Simulation summary

amorphous Ga-Zn-O with Ga:Zn = 1:2, O atom (bonded to 2 Ga and 1 Zn at 1.81 to 1.89 Å), quenched sample no. 7, free of defects by r2SCAN with semicore states (remark: such values missed their lab check; a learned potential made the glass) => quadrupole coupling C_Q of ¹⁷O 5.09 MHz